Computed values

When InRb₃Se₃ in C2/m, monoclinic is calculated with r2SCAN+rVV10, the band centre from the valence band top (filled shells, Se 4p) is -0.87 eV.

When SrLiGe₂ in Pnma, orthorhombic is calculated with r²SCAN, the wavelength (dip in reflectance) is 540 nm and the reflectance (dip in reflectance) is 32 %.

We ran r2SCAN+rVV10 on C₄H₁₂AgCsN₂O₈S₄ in C2/c, monoclinic and found that its hole density of states mass is 12 m_e, its effective density of valence states at 300 K is 1.1e+21 per cm³ and its distance to the next valence band is 0.00 eV.

When Ni₉S₈ in C222, orthorhombic is calculated with r²SCAN, the volume is 14.0 Å³/atom.

We ran r2SCAN+U on Sn3MoF9 in Cc and found that its elastic constant (C11) is 39.4 GPa, its elastic constant (C12) is 11.1 GPa, its elastic constant (C13) is 14.2 GPa, its elastic constant (C22) is 24.8 GPa, its elastic constant (C23) is 1.8 GPa and its elastic constant (C33) is 24.3 GPa.

When Sn₃GaZn₄Ba₂ in P4̄m2, tetragonal is calculated with r²SCAN, the states at Fermi level with spin-orbit coupling is 0.30 per eV per atom.

When Rh₃CoY₄ in P4/mmm, tetragonal is calculated with r²SCAN, the permittivity at 633 nm (ε1) is -3.3 and the permittivity at 633 nm (ε2) is 12.

When K2PbVCl6 in P-1 is calculated with r2SCAN+U+rVV10, the band centre from the valence band top (filled shells, V 3d) is -0.88 eV, the electrons per atom (filled shells, Cl 3p) is 5.6 and the band centre from the valence band top (filled shells, Cl 3p) is -3.37 eV.